Calculated properties

Calculations on a C vacancy with added 4 H near the interface of SiO2 on the polar faces of 4H-SiC (3.8 Å deep in 4H-SiC, interface 1, Si-face (0001) 4H-SiC/SiO$_2$) with HSE06 (remark: one site in one model; shallow levels aren't counted) yield a favoured charge state with the Fermi energy at the 4H-SiC VBM of 2 e and a stable defect charge in the n-type limit (E$_F$ = E$_{CBM}$) of 4H-SiC of 0.00 e.